Calculated properties

Li2AgP (#194), (0001) surface, 15.3 Å thin film by DFT-PBE -> mean nearest-neighbour distance 2.522 Å, extent of the slab's atomic coordinates along the surface normal 13.83 Å, smallest interatomic separation 2.496 Å
SnSi3Ge4 (P3m1), neutral Si vacancy (site 1 of 6), 48-atom cell, from the pure elements by PET-OMat-S (machine-learned potential) -> defect formation enthalpy ΔHf 2.48 eV
WCrPN (#156) by PET-OMat-S (machine-learned potential) -> elastic-constant Debye temperature TD 542.6 K
In2AlSbAs2 (I-4m2), under -3% of biaxial strain in the (001) plane (on the ordered crystal's own axes) by DFT-HSE06 -> computed maximum bandgap in the neighbourhood of the Fermi energy 0.708 eV, computed highest occupied to lowest unoccupied eigenvalue gap 0.708 eV
4H-carborundum, substitutional N impurity at the C site (site 2 of 2), 6.25% N substitution by DFT-r2SCAN (remark: doubtful) -> net magnetic moment of the simulation cell (spin only) 0.188 μ_B, maximum local spin moment 0.013 μ_B
SnGeS2 (#11), two-dimensional structure, 2 monolayers by rev-vdW-DF2 -> electron band mass 0.25 m_0
KH (potassium hydride) (#225) by PBEsol+D3 -> polycrystalline longitudinal elastic wave velocity vl 4.323 km/s, S-wave velocity of the polycrystalline material 2.656 km/s, elastic-constant Debye temperature TD 313.4 K
delafossite PdCoO2 (#166) by PW91 (remark: doubtful) -> density of states within about 0.2 eV of the Fermi energy 0.234 states/eV per atom
TiMoSSe3 (P3m1), neutral Ti vacancy (next to 6 Se), 36-atom cell by vdW-DF-cx -> density of states within about 0.4 eV of the Fermi energy 0.291 states/eV per atom
PbBr2 (P63mc), neutral Br vacancy (site 1 of 2), 24-atom cell by DFT (LDA) (remark: doubtful: the moment doesn't fit the electron count, so bands are partly filled on this k-mesh) -> net magnetic moment of the simulation cell (spin only) 0.783 μ_B, maximum local spin moment 0.224 μ_B
Cu2InAlSe4 (#164), (11-20) surface, 5.9 Å thin film by DFT-PBE -> conduction band minimum below the vacuum level 4.50 eV
bcc molybdenum, (110) surface, 8.9 Å thin film by r²SCAN+D3(BJ)-ATM+SOC -> γ_surf 3.37 J m-2 [experiment: Mo (Im-3m): mean surface energy 1.96 J/m² (at melting point)]